Simulation summary

* clean monoclinic ZrO2(-111) surface, surface Zr atom (bonded to 6 O, and to Cl of the adsorbate; 1.3 Å below the adsorbate-free surface's top heavy atom; one of 4 alike) beside reacted SiMeCl3 (split into CH3Cl2Si (on O and Zr) and Cl (on Zr)), surface coverage 0.75 nm⁻²: HSE06 ΔSCF on r2SCAN+rVV10 geometries (remark: its lab check passed, but had no case like this; other products may be lower; less sure for a transition metal in a compound) Zr 3d5/2 relative binding energy (substrate line set to zero) 0.08 eV